Computed values

According to r²SCAN+rVV10, In replacing Al (In_{Al}) (site 2 of 2) in Al3 Mg1 Zr12 in P4/mmm, tetragonal (1 in 6) has a density of states N(E) averaged over approximately E_F ± 0.4 eV of 0.850 states/eV per atom.
According to r²SCAN+D3(BJ), As replacing S (As_{S}) (next to 1 Mo and 2 Nb) in Mo1 Nb2 S8 V1 in Pmm2, orthorhombic (12.5% As) has a density of states N(E) averaged over approximately E_F ± 0.4 eV of 0.419 states/eV per atom, a spin polarisation in the vicinity of the Fermi level of -19.83 %, a total spin moment per cell of 1.966 μB and a max. atomic spin moment m_s of 1.287 μB.
At the HSE06 level, B replacing O (B_{O}) in O1 Sc6 Y2 in Fm-3m, cubic (1 in 4) shows a density of states N(E) averaged over approximately E_F ± 0.4 eV of 1.156 states/eV per atom.
According to vdW-DF-cx, Cu replacing Rh (Cu_{Rh}) in L12 NbRh3 (16.7% Cu) has a density of states N(E) averaged over approximately E_F ± 0.4 eV of 0.552 states/eV per atom.
According to PBEsol, In substituting for Ga (4-fold site) in BaAu2Ga2 in P4/nmm (1 in 16) has a density of states N(E) averaged over approximately E_F ± 0.4 eV of 0.536 states/eV per atom.
According to PBEsol, Fe4 Ga1 Ge1 Ir2 in P-4m2, tetragonal has a density of states N(E) averaged over approximately E_F ± 0.4 eV of 0.627 states/eV per atom, a spin polarisation in the vicinity of the Fermi level of -16.51 % and a max. atomic spin moment m_s of 2.816 μB.
At the LDA level, rock-salt ZrC in Fm-3m, cubic shows a density of states N(E) averaged over approximately E_F ± 0.4 eV of 0.162 states/eV per atom.
At the r2SCAN level, Ta substituting for Y (11-fold site) in Y6NiSb2 in P-62m (1 in 18) shows a density of states N(E) averaged over approximately E_F ± 0.4 eV of 0.685 states/eV per atom, a spin polarisation in the vicinity of the Fermi level of 16.34 % and a max. atomic spin moment m_s of 0.862 μB.
According to vdW-DF-C09, MgPdAg4Au2 in Fmmm has a density of states N(E) averaged over approximately E_F ± 0.4 eV of 0.324 states/eV per atom.
According to PBEsol, Ni replacing Mn (Ni_{Mn}) in Mn1 Mo2 Ti1 in F-43m, cubic (1 in 8) has a density of states N(E) averaged over approximately E_F ± 0.4 eV of 0.718 states/eV per atom.
According to r²SCAN+SOC, the neutral C vacancy (V_{C}) (next to 6 Ta) in C2 Ta1 Zr1 in R-3m, rhombohedral (32-atom cell) has a density of states N(E) averaged over approximately E_F ± 0.4 eV of 0.256 states/eV per atom.
At the HSE06 level, the neutral Ba vacancy (V_{Ba}) in Ba1 Cu2 P2 in P4/nmm, tetragonal (30-atom cell) shows a density of states N(E) averaged over approximately E_F ± 0.4 eV of 0.350 states/eV per atom.
At the r2SCAN level, Hf substituting for Zr (13-fold site) in Zr4MoIn3 in P4/mmm (1 in 16) shows a density of states N(E) averaged over approximately E_F ± 0.4 eV of 0.603 states/eV per atom.
At the PBEsol level, La substituting for Y in Y2Pt3NiGe4 in C222 (1 in 6) shows a density of states N(E) averaged over approximately E_F ± 0.4 eV of 0.542 states/eV per atom.
At the WC level, Ca replacing Sn (Ca_{Sn}) in Ru1 Sn2 in I4/mcm, tetragonal (1 in 16) shows a density of states N(E) averaged over approximately E_F ± 0.4 eV of 0.662 states/eV per atom.
At the MS-B86bl level, Ru replacing Co (Ru_{Co}) (9-fold site) in Al1 Co1 Hf1 in P31m, trigonal (1 in 9) shows a density of states N(E) averaged over approximately E_F ± 0.4 eV of 0.685 states/eV per atom.
According to r2SCAN, Cu1 Rh2 Sr3 in R-3c, rhombohedral has a density of states N(E) averaged over approximately E_F ± 0.4 eV of 0.582 states/eV per atom.
At the r2SCAN level, Li replacing Pd (Li_{Pd}) (site 2 of 3) in Co1 Fe6 Ni2 Pd3 in P4mm, tetragonal (16.7% Li) shows a density of states N(E) averaged over approximately E_F ± 0.4 eV of 0.675 states/eV per atom, a spin polarisation in the vicinity of the Fermi level of -62.41 %, a total spin moment per cell of 44.55 μB and a max. atomic spin moment m_s of 3.194 μB.
According to PBEsol, Rh2NiAl4 in R-3m has a density of states N(E) averaged over approximately E_F ± 0.4 eV of 0.325 states/eV per atom.
According to OFR2, AuCu2Zn in F222 has a density of states N(E) averaged over approximately E_F ± 0.4 eV of 0.294 states/eV per atom.
At the r²SCAN+SOC level, a neutral Sr vacancy in Sr2Ag4SbAs3 in P-4m2 (30-atom cell) shows a density of states N(E) averaged over approximately E_F ± 0.4 eV of 0.316 states/eV per atom.
At the LDA level, Ag replacing Zr (Ag_{Zr}) in Te4 Ti1 Zr1 in P2/m, monoclinic (1 in 4) shows a density of states N(E) averaged over approximately E_F ± 0.4 eV of 0.524 states/eV per atom.
At the r²SCAN+SOC level, neutral Zr on the Pd site (Zr_{Pd}) in Ag1 Pd1 Zr1 in P6_3/mmc, hexagonal (36-atom cell) shows a density of states N(E) averaged over approximately E_F ± 0.4 eV of 0.714 states/eV per atom.
At the r2SCAN level, Ag3 In2 Sc1 in P4/mmm, tetragonal shows a density of states N(E) averaged over approximately E_F ± 0.4 eV of 0.449 states/eV per atom.